First-principles data

Crystal, Symmetry, Case, Functional, Remark, Result
baddeleyite (zirconia), -, "W_{Zr} center, ground-state configuration in each charge state", HSE06 hybrid DFT, not checked against measurements, "relaxation volume (charge +1, Fermi level at the valence band top) -4.7 Å³; relaxation volume (charge +1, Fermi level at the conduction band bottom) -5.3 Å³"
SiH2Br* → SiHBr* + H* on the Si-terminated tetragonal WSi2(112) surface, -, -, harmonic transition-state theory on RPBE//rev-vdW-DF2, the surface itself rearranges, "log10 of the forward rate constant in s⁻¹ (200 °C) 6.3; log10 of the forward rate constant in s⁻¹ (300 °C) 7.3; log10 of the forward rate constant in s⁻¹ (400 °C) 8.0; log10 of the backward rate constant in s⁻¹ (300 °C, per site at unit coverages) 5.1"
intermediate state in Si-O bond cleavage by H2SO4(aq) in SiO2 modeled as the cluster Si(OSiH3)(OH)2-OSiH3, -, "3 further explicit waters, etchant at 1 mol/L, its parts already together, associative path; at this point: adduct", ωB97M-V/SMD//B3LYP-D4, -, Si-O Wiberg bond order (bond to the leaving group) 0.38; intrinsic atomic orbital charge on the central Si 1.87 e; intrinsic atomic orbital charge on the leaving O -0.82 e
hafnium silicate, "I4_1/amd, #141", F_{i} center, DD-RSH-CAM, a lower state may be missing; this method missed its lab check, transition level above valence band (+2/+1) 1.88 eV; transition level below conduction band (+2/+1) 6.99 eV; transition level above valence band (+1/-1) 3.39 eV; transition level below conduction band (+1/-1) 5.47 eV